Simulation summary

r2SCAN+SOC run on Al2SnO(BO3)2 (R32), electrons finished: Seebeck coefficient α for a doping density of 1e+18/cm³ at 600 K = -762 μV/K, Seebeck coefficient α for a doping density of 1e+19/cm³ at 600 K = -563 μV/K, Seebeck coefficient α for a doping density of 1e+20/cm³ at 600 K = -365 μV/K, Seebeck coefficient α for a doping density of 1e+21/cm³ at 600 K = -171 μV/K
HSE06+SOC run on α-zinc metaphosphate (#15), electrons finished: Seebeck coefficient α for a doping density of 1e+18/cm³ at 600 K = -486 μV/K, Seebeck coefficient α for a doping density of 1e+19/cm³ at 600 K = -290 μV/K, Seebeck coefficient α for a doping density of 1e+20/cm³ at 600 K = -118 μV/K